First-principles data

Task: estimate the HSEsol result for a neutral Al vacancy in Y3IrNi2Al3 (P31m) (27-atom cell).
Answer: electronic DOS in a window of about ±0.4 eV centered on the Fermi energy 0.582 states/eV per atom

Task: estimate the v2-sregTM result for Nb-site Sn (site 2 of 4) in IrWNb6 (Amm2) (8.33% Sn).
Answer: electronic DOS in a window of about ±0.4 eV centered on the Fermi energy 0.760 states/eV per atom

Q: What does OFR2 give for the neutral Pd vacancy (site 2 of 3) in Pd3RhCa4 (P4/mmm) (32-atom cell)?
A: The electronic DOS in a window of about ±0.4 eV centered on the Fermi energy is 0.394 states/eV per atom.

Q: What does DFT-r2SCAN give for PdPt4V5 (P4/mmm)?
A: The electronic DOS in a window of about ±0.4 eV centered on the Fermi energy is 0.794 states/eV per atom.